Q: What does r²SCAN+rVV10 give for 1H-WS2 monolayer, free-standing, with one top-side S point vacancy and one Cu atom (adatom site after deposition from below)?
A: The atoms-in-molecules (AIM) charge on Cu is 0.56 e, the Hirshfeld atomic spin moment, Cu is 0.06 Bohr magnetons, the total magnetization is 1 Bohr magnetons, the shortest Cu–S distance d_min is 2.22 Å and the shortest Cu–W distance d_min is 2.69 Å.